Computed values

Within r2SCAN, YMgCu4 [F-43m, cubic] (element: Cu) is found to have an average Cu 2p3/2 screening shift of -0.06 eV.